DFT results

According to HSE06 on r2SCAN geometries, a Zn atom (bonded to 4 O; 3.81 Å from the defect) at interstitial H (charge -1; as H on metal; nearest metals Zn at 1.7 Å, Ga at 1.9 Å, Zn at 2.4 Å, Ga at 2.5 Å and In at 3.4 Å) in amorphous oxide with a metal composition of In:Ga:Zn = 1:2:1 (remark: such values missed their lab check; a learned potential made the glass; usually not the lowest form at this charge) has a quadrupole coupling C_Q of ⁶⁷Zn of 34.6 MHz.
According to HSE06 on r2SCAN geometries, a Zn atom (bonded to 4 O at 1.93 to 2.05 Å) in amorphous Ga-Zn-O with Ga:Zn = 1:5 (sample 4, generated by quenching, no defect introduced) (remark: such values missed their lab check; a learned potential made the glass) has a quadrupole coupling C_Q of ⁶⁷Zn of 16.4 MHz.
According to r2SCAN, a Zn atom (bonded to 4 O; to 3 O without the defect; 3.81 Å from the defect) at an O vacancy (charge 0; the missing O was bonded to 2 Ga and 1 Zn; nearest metals Ga at 1.5 Å, Ga at 1.6 Å, Zn at 3.3 Å, Ga at 3.3 Å and Ga at 3.5 Å) in amorphous Ga-Zn-O with Ga:Zn = 2:1 (remark: such values missed their lab check; a learned potential made the glass) has a quadrupole coupling C_Q of ⁶⁷Zn of 17.3 MHz and a field-gradient asymmetry η of 0.48.
At the r2SCAN level, a Zn atom (bonded to 4 O; 2.06 Å from the defect) at an O vacancy holding two H (charge +2; as one H on metal and a hydroxyl; the missing O was bonded to 1 Ga and 3 Zn; nearest metals Ga at 1.6 Å, Zn at 2.1 Å, Zn at 2.1 Å, Zn at 2.6 Å and In at 3.4 Å) in amorphous oxide with a metal composition of In:Ga:Zn = 1:3:6 (remark: such values missed their lab check; a learned potential made the glass) shows a quadrupole coupling C_Q of ⁶⁷Zn of -19.7 MHz and a field-gradient asymmetry η of 0.81.
At the LAK on r2SCAN geometries level, a Zn atom (with a share of the trapped electrons; neighbours O at 1.97, 1.97 and 2.03 Å; nearest metal Zn at 2.77 Å; 1.75 Å from the defect) at an O vacancy with one H 2.3 Å away (charge -1; as H on metal; the missing O was bonded to 1 In and 3 Zn; the metals nearest to the vacant site are In at 1.5 Å, Zn at 1.7 Å, Zn at 1.9 Å, Zn at 2.4 Å and Zn at 3.4 Å) in amorphous In-Zn-O with In:Zn = 1:1 (remark: such values missed their lab check; a learned potential made the glass; it may ionize in a larger cell; metals trap two of the electrons, and in HSE06 such forms are almost never as stable as charge +1) shows a quadrupole coupling C_Q of ⁶⁷Zn of -14.3 MHz and a field-gradient asymmetry η of 0.40.
According to LAK on r2SCAN geometries, a Zn atom (bonded to 4 O; 3.79 Å from the defect) at an O vacancy holding two H (charge +2; as one H on metal and a hydroxyl; the missing O was bonded to 1 In and 2 Ga; nearest metals Ga at 1.9 Å, In at 2.1 Å, Ga at 2.5 Å, In at 3.1 Å and Ga at 3.5 Å) in amorphous oxide with a metal composition of In:Ga:Zn = 2:3:1 (remark: such values missed their lab check; a learned potential made the glass) has a quadrupole coupling C_Q of ⁶⁷Zn of 26.8 MHz.
At the HSE06 on r2SCAN geometries level, a Zn atom (neighbours O at 1.90, 1.92 and 2.04 Å; H at 1.76 Å; nearest metal In at 3.03 Å; 1.71 Å from the defect) at an O vacancy holding one H (charge +1; as H on metal; the missing O was bonded to 2 In and 2 Zn; nearest metals Zn at 1.7 Å, Zn at 1.8 Å, In at 2.5 Å, In at 2.7 Å and Zn at 3.6 Å) in amorphous oxide with a metal composition of In:Ga:Zn = 3:1:1 (remark: such values missed their lab check; a learned potential made the glass) shows a quadrupole coupling C_Q of ⁶⁷Zn of -23.4 MHz and a field-gradient asymmetry η of 0.77.
According to r2SCAN, a Zn atom (bonded to 4 O; 3.99 Å from the defect) at an O vacancy holding one H (charge -1; as H on metal; the missing O was bonded to 2 In, 1 Ga and 1 Zn; nearest metals Ga at 1.9 Å, Zn at 2.1 Å, In at 2.2 Å, In at 2.4 Å and In at 3.6 Å) in amorphous oxide with a metal composition of In:Ga:Zn = 3:2:1 (remark: such values missed their lab check; a learned potential made the glass; it may ionize in a larger cell; metals trap two of the electrons, and in HSE06 such forms are almost never as stable as charge +1) has a quadrupole coupling C_Q of ⁶⁷Zn of 22.6 MHz and a field-gradient asymmetry η of 0.10.